Calculated properties

Within r2SCAN+U ΔSCF, scaled to measurement, Ba₄B₁₁O₂₀F (Cmc2₁) is found to have an estimated energy of Ce³⁺'s lowest 4f-5d absorption of 4.04 eV.